Calculated properties

PbVAsO6 in P312, (11-20) surface, film thickness 10.0 Å
functional: HISS+SOC
calculated minimum direct band gap: 3.470 eV

Al5PSb4 in R3m
functional: GGA-PBEsol
calculated minimum direct band gap: 0.285 eV

rhombohedral In2O3, (11-20) surface, film thickness 5.5 Å
functional: HSE
calculated minimum direct band gap: 2.238 eV
expt.: bulk In2O3 (Ia-3): optical gap 3.7 eV

Ge5Si in P2_1/m
functional: HSE
calculated minimum direct band gap: 1.083 eV

CuIrS2 in P21/m, (100) surface, 11.8 Å film
functional: HSE
calculated minimum direct band gap: 1.888 eV

KAuTe2 in P4/mbm, (100) surface, film thickness 8.0 Å
functional: WC
calculated minimum direct band gap: 1.125 eV

GeSi3 in P-4m2, (100) surface, slab thickness 5.8 Å, H-passivated
functional: HSEsol
calculated minimum direct band gap: 2.098 eV

CsPbBiCl6 in P312, (11-20) surface, film thickness 11.0 Å
functional: HSE
calculated minimum direct band gap: 4.291 eV

Cs4RbCuSb2 in R-3m, (11-20) surface, 12.7 Å film
functional: HSE12
calculated minimum direct band gap: 0.888 eV

CoPSe in Pbca
functional: GGA-PBEsol
calculated minimum direct band gap: 0.806 eV

MgHg3SeTe3 in R3m, (11-20) surface, film thickness 11.3 Å
functional: HISS
calculated minimum direct band gap: 1.561 eV

Rb2HgO2 in I4/mmm, (110) surface, film thickness 11.6 Å
functional: r²SCAN
calculated minimum direct band gap: 2.563 eV

K5H3F2 in C2/m
functional: GGA-PBEsol
calculated minimum direct band gap: 3.946 eV

SnSe2 in R-3m, two-dimensional structure, thickness 1 layer
functional: HSE06+D3
calculated minimum direct band gap: 1.923 eV
expt.: bulk SnSe2 (CdI2 type (C6), P-3m1): smallest direct gap 1.62 eV (direct transition, optical absorption)

Cs5HF4 in I4/m, (110) surface, 20.1 Å film
functional: PBEsol+D3(BJ)
remark: doubtful
calculated minimum direct band gap: 3.686 eV

K2Mg2Si2O7 in P-31m, (10-10) surface, 13.2 Å film
functional: HSE
calculated minimum direct band gap: 4.632 eV